reaction of the F⁻ anion with the silicon nitride model compound SiF$_3$-N(SiH$_3$)$_2$ to break the Si–N bond under aqueous conditions, microsolvated with 1 extra H2O, 1 mol·L⁻¹ etchant, associative (via adduct) by DLPNO-CCSD(T)/CBS//B3LYP-D4 plus ωB97M-V/SMD solvation (remark: this method missed its lab check; with so few waters the barrier may be far off; ωB97M-V's Si-N barriers are far below those from measured etch rates) → overall free-energy barrier ΔG‡ (25 °C, largest climb from the reactants or any earlier minimum) 81.5 kJ/mol, common logarithm of the transition-state theory (TST) rate per bond per second in 1 molar etchant at 25 °C -1.5
rearranged form of bare β-Ga2O3(010), then modified (O replaced by 2 Cl: 0.7 per nm²), recoil ejection of GaCl from the surface, kick along the outward normal to the group GaCl as a whole with ligands that it shared with its neighbours, which has 3 Ga-O and 1 Cl-Ga bonds to the surface and whose Ga lies 0.93 Å below the highest atom, 1.37 nm² cell at 0 K by RPBE on r2SCAN geometries (remark: not checked against measurements) → rigid separation energy of neutral GaCl from the surface (no atoms relaxed) 6.19 eV
Ge dangling bond with mixed back-bonding (two Si, one Ge) near SiO$_2$-covered relaxed Si$_{0.5}$Ge$_{0.5}$(001), 0.5 Å into the Si0.5Ge0.5 from interface 2, total charge 0, reaction: Ge• + HCl → Ge-Cl + H by r2SCAN+rVV10 (remark: one path at one site in one model; a route with other bond changes is lower; the released atom ends up bonded, not free; not checked against measurements) → forward activation energy 0.49 eV, activation energy for the reverse reaction, E$_a$,r 1.19 eV
β-Si$_3$N$_4$(0001) surface with 6.0 NH$_2$ and 6.0 NH groups per nm², etch step (*N)2(*NH)Si(NH2) + HF(g) + H2O(g) → (*N)2SiF(NH2)···*NH2 + H2O(g) (HF adding across the Si-N back bond (to *NH), with H2O as the proton's relay), 1.50 nm² slab cell by ωB97M-V//r2SCAN+rVV10 (remark: r2SCAN+rVV10 missed its lab check on barriers; a lower path may exist) → activation energy from the adsorbed state 1.42 eV, energy of the transition state relative to the isolated reactants 0.12 eV, backward barrier from an intermediate 0.69 eV